crystal  space group  method  remark  energy of mixing from Li3Hg2In3Se8 and Li3Hg2In3S8 in the P-4 structure [meV/atom]
Hg2 In3 Li3 S2 Se6  P1, no. 1  TPSS  doubtful: it includes the strain energy of another functional's geometry  1.761
Hg2 In3 Li3 S5 Se3  P1, no. 1  TPSS  doubtful: it includes the strain energy of another functional's geometry  6.466
Hg2 In3 Li3 S7 Se1  P1, no. 1  TPSS  doubtful: it includes the strain energy of another functional's geometry  4.838